- reaction Ru(C2H5)Cp(CO)2* → Ru(C2H5)Cp(CO)* + CO* on Ru(0001) precovered with 3.1 C2H5 per nm², A = 1.59 nm²: r²SCAN+rVV10//rev-vdW-DF2 (remark: the same calculation in rev-vdW-DF2 missed its lab check on clean surfaces' barriers; the barrier may be too high, as the path starts above the reactants' lowest state; any barrier to entering the layer is left out) ETS relative to the gas-phase reactant -2.62 eV
- N2H4* → 2 NH2* on Br-precovered Mo(321) (6.3 Br/nm²), A = 1.11 nm²: optB88-vdW//rev-vdW-DF2 (remark: the same calculation in rev-vdW-DF2 missed its lab check on clean surfaces' barriers; any barrier to entering the layer is left out) ETS relative to the gas-phase reactant -1.02 eV
- H2O* → OH* + H* on Rh(111) with 2.5 nm⁻² of preadsorbed N,N'-dimethylacetamidinate, 1.57 nm² cell, Me-amd: N,N'-dimethylacetamidinate: rev-vdW-DF2 (remark: this method missed its lab check on clean surfaces' barriers; any barrier to entering the layer is left out) ETS relative to the gas-phase reactant 0.28 eV
- decomposition of AlCl3* to AlCl2* + Cl* over aluminum-terminated Al3Ti(110) with preadsorbed titanium (17.9 atoms/nm²), A = 1.4 nm²: optB88-vdW//rev-vdW-DF2 (remark: the same calculation in rev-vdW-DF2 missed its lab check on clean surfaces' barriers; the surface itself rearranges; the program warned about an electronic state) ETS relative to the gas-phase reactant -3.36 eV, ΔEa,app (covered − clean), with gas-phase reference states -1.57 eV
- the reaction Ir(MeCp)(chd)* → Ir(chd)* + (MeCp)* on Ir(111) precovered with 7.4 O per nm², 1.61 nm² cell, chd: 1,3-cyclohexadiene: rev-vdW-DF2 (remark: this method missed its lab check on clean surfaces' barriers; the path may rise further; any barrier to entering the layer is left out; only an estimate, as no saddle converged) ETS relative to the gas-phase reactant -0.14 eV
- reaction Ti(C6H6)2* → Ti(cyclo[CCHCHCHCHCH])(C6H6)* + H* on Si-terminated C54-TiSi2(111) precovered with 17.6 Ti per nm², A = 1.82 nm²: RPBE//rev-vdW-DF2 (remark: the surface itself rearranges) ETS relative to the gas-phase reactant -1.49 eV, ΔEa,app (covered − clean), with gas-phase reference states -2.49 eV